Computed values

hydroxylated α-cristobalite SiO2(101) (single silanols, 4.9 OH/nm²), band of the Si-O stretch of OH bonded to Si (mixed with the motion of the slab's own bonds; bend of OH bonded to Si; the higher in wavenumber of 2 such; 6 modes per cell) at the reacting site after the step Hf-O-H* + HfCl4 → Hf-O-HfCl3* + HCl (earlier: HfCl4 binds at O-H and loses Cl as HCl, then H2O replaces the grafted group's Cl with OH, releasing HCl (three times)), 1.6 nm² cell
functional: DFT (PBEsol)
remark: such values missed their lab check in r2SCAN+rVV10; the product may have lower forms
harmonic wavenumber (intensity-weighted mean): 960 cm-1

clean (111) surface of iridium, C atom (in CH3; bonded to 3 H, and to Ir of the surface) of the adsorbed product of the step OMe* → O* + CH3* (earlier: OMe is adsorbed alone), coverage 0.98 per nm²
functional: RPBE ΔSCF on r2SCAN+rVV10 geometries
remark: the product may have lower forms
core-level C 1s binding energy (from the Fermi level, calibrated to one measured line): 282.60 eV

La/H co-substituted tetragonal HfO2 of space group P42/nmc, with La on 3.12% of cation sites and H on 1.56% of anion sites, stress-free, one quasi-random Hf31LaO63H cell
functional: HSE06 on r2SCAN+rVV10 geometries
remark: the same calculation in r2SCAN+rVV10 missed its lab check
energy relative to the polar Pca21 phase: 77.3 meV per formula unit

Si vacancy near the interface of a HfO2/SiO2 stack on Si(110), 6.5 Å into the Si from interface 1, the upper (110) face of Si against SiO2, at a site bonded to 4 Si
functional: TASK
remark: one site in one model; one charge is only metastable; a nearby site is lower; a lower state of another sort isn't counted; a broken-symmetry spin state; the same calculation in HSE06 missed its lab check
transition level above valence band of Si (+1/0): -0.05 eV

amorphous InGaZnO4 quenched at 3 K/ps, In atom (bonded to 5 O at 2.06 to 2.27 Å), defect-free, quenched sample 6
functional: r2SCAN with semicore states
remark: such values missed their lab check, which had only other elements; a learned potential made the glass
quadrupole coupling C_Q of ¹¹⁵In: -249 MHz

HCOOH* dissociating into CHOH* and O* on Mo (110) precovered with 1.1 methylbenzene per square nanometre, 1.75 nm² cell
functional: rev-vdW-DF2
remark: not checked against measurements
reaction energy (each species adsorbed separately): -1.03 eV

wurtzite AlN (#186), Li-Y pair (LiAl–YAl), in its lowest form at each charge
functional: HSE06 hybrid DFT
remark: not checked against measurements
change in formation energy at a hydrostatic volume change of -1.5% (charge -1, Fermi level at the valence band top): 282 meV
change in formation energy at a hydrostatic volume change of +1.5% (charge -1, Fermi level at the valence band top): -285 meV
change in formation energy at -2% biaxial strain in the (001) plane (charge -1, Fermi level at the valence band top): 1012 meV
change in formation energy at +2% biaxial strain in the (001) plane (charge -1, Fermi level at the valence band top): -1122 meV
change in formation energy at -1% strain under uniaxial stress along [100] in the most favourable orientation (charge -1, Fermi level at the valence band top): 181 meV
change in formation energy at +1% strain under uniaxial stress along [100] in the most favourable orientation (charge -1, Fermi level at the valence band top): -205 meV

clean (0001) surface of cobalt, C atom (bonded to H, 2 C and Ru; C-C 1.42 Å, C-Ru 2.20 Å; one of 6 alike) of intact adsorbed (benzene)(1,3-cyclohexadiene)ruthenium, coverage 1.19 per nm²
functional: r2SCAN ΔSCF on r2SCAN+rVV10 geometries
remark: not checked against measurements; partly dissociated, with a bond stretched by over 18%
initial-state part of the C 1s shift (relative to C bonded to H, 2 C and Ru in gaseous Ru(C6H6)(chd), a mean over 6 such atoms, after adding the adsorbate-free surface's work function): 1.68 eV

SiH2I2* → SiHI2* + H* on F-precovered, Si-terminated tetragonal WSi2(112) (14.5 F/nm²), 1.24 nm² cell
functional: harmonic transition-state theory on RPBE//rev-vdW-DF2
remark: the layer has a lower arrangement that the search missed; the surface itself rearranges; counts from the reactant's rearranged layer; may include a further rebuilding of the surface; only an estimate, as no saddle converged
log10 of the reaction probability per collision from the gas (300 °C, if the layer doesn't block it): -25.9

quartz-type GeO2, P-vacancy pair (PGe–VGe), charge -3, atom: P with 4 O at 1.47 to 1.60 Å, part of the defect
functional: r2SCAN ΔSCF
remark: such values missed their lab check, which had only other elements
core-level P 2p binding-energy shift (relative to P on Ge's site at charge +1): -3.62 eV
initial-state part of the P 2p shift (relative to P on Ge's site at charge +1): -3.67 eV
final-state (screening) part of the P 2p shift (relative to P on Ge's site at charge +1): 0.05 eV

Al(N(CH3)2)2(acetylacetonate) adsorbed on RuAl(110) with mixed Al–Ru termination, acac: acetylacetonate
functional: optB88-vdW//rev-vdW-DF2
remark: the same calculation in rev-vdW-DF2 missed its lab check on binding energies
harmonic free energy of adsorption at 10 Pa (200 °C): -1.08 eV
harmonic free energy of adsorption at 10 Pa (300 °C): -0.70 eV
harmonic free energy of adsorption at 10 Pa (400 °C): -0.33 eV

amorphous mixed oxide of indium, gallium and zinc in the atomic proportions 1:1:2, Zn atom (bonded to 4 O; to 5 O without the defect; 2.65 Å from the defect) at an O vacancy holding one H (charge -1; as H on metal; the missing O was bonded to 2 In and 2 Zn; nearest metals Zn at 1.9 Å, In at 2.1 Å, Zn at 2.7 Å, In at 3.0 Å and Ga at 3.2 Å)
functional: HSE06 on r2SCAN geometries
remark: such values missed their lab check; a learned potential made the glass; metals trap two of the electrons, and in HSE06 such forms are almost never as stable as charge +1
quadrupole coupling C_Q of ⁶⁷Zn: 19.4 MHz

Ni(PF3)4* ⟶ Ni(PF3)3* + PF3* on Ni/Si-terminated NiSi(111) with an I areal density of 3.9 atoms per nm², 1.54 nm² cell
functional: harmonic transition-state theory on RPBE//rev-vdW-DF2
remark: may be too fast, as any rise to the separated fragments isn't counted; the reactant is unbound in this method, so this means little
log10 of the forward rate constant in s⁻¹ (200 °C): 2.1
log10 of the forward rate constant in s⁻¹ (300 °C): 4.2
log10 of the forward rate constant in s⁻¹ (400 °C): 5.7

amorphous In-Zn oxide (In:Zn = 1:2), H atom (of a hydroxyl; nearest O at 0.980 and 1.80 Å; its O has Zn at 1.99 Å (which has 4 O), In at 2.23 Å (6 O), In at 2.35 Å (5 O)) at interstitial H (charge -1; as a hydroxyl; nearest metals Zn at 2.2 Å, Zn at 2.2 Å, Zn at 2.6 Å, In at 2.7 Å and In at 2.9 Å)
functional: r2SCAN meta-GGA
remark: such values missed their lab check, which had only other elements; a learned potential made the glass; it may ionize in a larger cell; metals trap two of the electrons, and in HSE06 such forms are almost never as stable as charge +1
quadrupole coupling C_Q of ²H: 0.241 MHz
field-gradient asymmetry η: 0.09

InAl3P4 (P-43m), interstitial Co, an ordered alloy
functional: r2SCAN with HSE06 band edges
remark: a lower state may be missing; such peaks were too low in GaN
emission peak if radiative (hole capture at charge 0): 1.39 eV

rutile TiO2 with 3 B for Ti and 1 interstitial B in 16 formula units, lowest arrangement found, stress-free, space group P1, the ideal rutile cell's axes a ≤ b, single domain at 0 K and fixed strain
functional: DFT (PBEsol)
remark: the same calculation in r2SCAN+rVV10 missed its lab check; the rutile cell can't hold a distortion that may lower it; the cell is polar, so this may be a frozen ferroelectric's response; undoped rutile TiO2 comes out much too soft
permittivity between fields of ±1 MV/cm (along b): 73.4
polarization induced by 1 MV/cm (along b, in the stiffer sense): 6.39 μC/cm²
energy density stored at 1 MV/cm (along b, in the stiffer sense): 2.91 J/cm³
polarization induced by 1 MV/cm (along b, in the softer sense): 6.43 μC/cm²
energy density stored at 1 MV/cm (along b, in the softer sense): 3.01 J/cm³

bare C54-phase TiSi2(001), C atom (bonded to 3 H and C; one of 8 alike) of intact adsorbed Ta(NtBu)(NEt2)3, coverage 0.64 per nm²
functional: RPBE ΔSCF on r2SCAN+rVV10 geometries
remark: its lab check passed, but had no case like this; the thin slab distorts; the surface is metastable, as it has a lower form; partly dissociated, with a bond stretched by over 18%; at best metastable, as a reacted form is lower; a bond of the surface opens; the hole is probably overscreened in this small cell; a charge-transfer final state, so the main line may lie higher
core-level C 1s binding energy (from the Fermi level, calibrated to one measured line): 285.61 eV

gaseous BiRh(O2CCF3)4, from the crystal with space group Pna21, 4 formula units per primitive cell
functional: rev-vdW-DF2
dipole moment: 1.92 D
mean Rh-O bond length: 2.020 Å
mean Bi-O bond length: 2.396 Å
mean bridged Bi-Rh distance: 2.562 Å

Mg/Ti co-substituted wurtzite GaN with cation-site fractions of 16.7% Mg and 16.7% Ti, (0001) film at 0% biaxial strain, one quasi-random Ga32Mg8Ti8N48 cell, uniform polarization reversal through the layered hexagonal structure
functional: r2SCAN meta-GGA
remark: the same calculation in r2SCAN+rVV10 missed its lab check; real films switch at far lower fields
intrinsic coercive field from the path's steepest slope (forward): 28.8 MV/cm
intrinsic coercive field from the path's steepest slope (backward): 28.8 MV/cm

InAs (#216), decohesion between adjacent (111) planes, cut between atomic planes 2.65 Å apart, with In outermost on one side and As on the other
functional: r2SCAN meta-GGA
remark: on a k-mesh that may miss the band edges
computed band gap (at a rigid opening of 0.15 Å): 0.00 eV
computed band gap (at a rigid opening of 0.3 Å): 0.00 eV
computed band gap (at a rigid opening of 0.45 Å): 0.00 eV
computed band gap (at a rigid opening of 0.6 Å): 0.00 eV
computed band gap (at a rigid opening of 0.8 Å): 0.00 eV
computed band gap (at a rigid opening of 1.05 Å): 0.00 eV

a Se vacancy with added F near the interface of amorphous Al2O3 on monolayer WSe2, 1.6 Å into the monolayer WSe2 from interface 1
functional: TASK
remark: one site in one model; shallow levels aren't counted; includes a wider rearrangement of the stack
stable charge with the Fermi level at the VBM of monolayer WSe2: 1 e
stable charge with the Fermi level at the CBM of monolayer WSe2: -2 e

near-interface N vacancy in Si2N2O/Si(001), 3.3 Å into the amorphous Si2N2O from interface 1, at a site bonded to 3 Si
functional: HSE06 hybrid DFT
remark: one site in one model; this method missed its lab check
transition level above valence band of amorphous Si2N2O (0/-1): 2.65 eV
transition level below conduction band of amorphous Si2N2O (0/-1): 2.36 eV

a single Mn adatom on Au(111) under 3% of biaxial compression
functional: r2SCAN+rVV10
remark: this method missed its lab check on metal adatoms; probably depends on the cell's size; one such structure, met by chance
adsorption energy from the free atom, once it has entered or rearranged the surface: -3.003 eV

zinc-blende CdS (F-43m), Ca on Cd's site
functional: HSE06 hybrid DFT
only stable charge: 0.00 e